DFT results

CuAu-I ordered InGaAs2 (P-4m2) by PBE+D3(BJ) -> min. optical phonon freq. at Γ (imag. as negative) 54.73 cm^-1
rock-salt BaS (Fm-3m), +1% uniaxial strain along [110] by PW91 -> min. optical phonon freq. at Γ (imag. as negative) 135.3 cm^-1
Ni7Al2Ge2 (P-6m2, #187) by MACE-MPA-0 (machine-learned potential) -> min. optical phonon freq. at Γ (imag. as negative) 47.94 cm^-1
In2Ga2PSb3 (P3m1, #156) by PET-OMAD-S (machine-learned potential) -> min. optical phonon freq. at Γ (imag. as negative) 32.33 cm^-1
InSbSe2Te (R3m, #160) by PET-MAD-S 1.6+D3(BJ) (machine-learned potential) -> min. optical phonon freq. at Γ (imag. as negative) 44.04 cm^-1
AlZr (P-6m2, #187) by r²SCAN -> min. optical phonon freq. at Γ (imag. as negative) 156.7 cm^-1
ordered W0.5Mo0.5N (P-6m2, #187), +2% (0001) biaxial strain by PET-MAD-S 1.6 (machine-learned potential) -> min. optical phonon freq. at Γ (imag. as negative) 85.36 cm^-1
B2 AlRu (Pm-3m, #221), uniaxial strain ∥ [111]: -3% by GGA-PBEsol -> min. optical phonon freq. at Γ (imag. as negative) 314.0 cm^-1
wurtzite InSb (P6_3mc, #186), -0.5% (11-20) biaxial strain by GGA-PBE -> min. optical phonon freq. at Γ (imag. as negative) 28.34 cm^-1
ordered Sn0.25Si0.25Ge0.5 (P3m1, #156), (0001) in-plane biaxial strain of +3%, no out-of-plane cell relaxation by LDA -> min. optical phonon freq. at Γ (imag. as negative) 50.27 cm^-1
Mo3InSe3 (P6_3/m, #176) by PET-OMAD-S (machine-learned potential) -> min. optical phonon freq. at Γ (imag. as negative) 39.42 cm^-1
Ag3SBr (R3, #146) by GGA-PBEsol -> min. optical phonon freq. at Γ (imag. as negative) 54.94 cm^-1
Ga4PAs2Sb (Cm, #8) by PET-OMAD-S (machine-learned potential) -> min. optical phonon freq. at Γ (imag. as negative) 52.91 cm^-1
HfWVC3 (P-3m1, #164), pressure: 15 GPa by MACE-MPA-0 (machine-learned potential) -> min. optical phonon freq. at Γ (imag. as negative) 74.80 cm^-1
InGaAlP3 (P3m1, #156) by GFN1-xTB (tight binding) -> min. optical phonon freq. at Γ (imag. as negative) 50.02 cm^-1
GeSe, 2D slab, biaxially strained in plane by +1.5% by PET-OMat-S (machine-learned potential) -> min. optical phonon freq. at Γ (imag. as negative) 69.04 cm^-1
alpha-MoB2 (P6/mmm), -2% biaxial strain in the (0001) plane by PET-OMAD-S (machine-learned potential) -> min. optical phonon freq. at Γ (imag. as negative) 335.9 cm^-1
WSTe (R3m, #160) by PBE+D3(BJ) -> min. optical phonon freq. at Γ (imag. as negative) 152.1 cm^-1
ordered Hf0.5Zr0.5 (P-6m2, #187) by GGA-PBEsol -> min. optical phonon freq. at Γ (imag. as negative) 79.97 cm^-1
KBiO2 (R-3m, #166) by PET-MAD-S 1.6 (machine-learned potential) -> min. optical phonon freq. at Γ (imag. as negative) -67.54 cm^-1
GaAl2P2N (Imm2) by PET-OMat-S (machine-learned potential) -> min. optical phonon freq. at Γ (imag. as negative) 110.7 cm^-1
LaSi2NbO8 (I-4m2) by GGA-PBE -> min. optical phonon freq. at Γ (imag. as negative) 95.78 cm^-1, mean high-frequency relative permittivity 4.626, directionally averaged long-wavelength refractive index 2.151, optical anisotropy Δn (n_e − n_o) 0.094
InGa3As2Sb2 (P3m1, #156), +1.6% (0001) biaxial strain by GGA-PBE -> min. optical phonon freq. at Γ (imag. as negative) 31.54 cm^-1
AlIn3NSb3 (R3m, #160) by PET-OMat-S+D3(BJ) (machine-learned potential) -> min. optical phonon freq. at Γ (imag. as negative) 42.25 cm^-1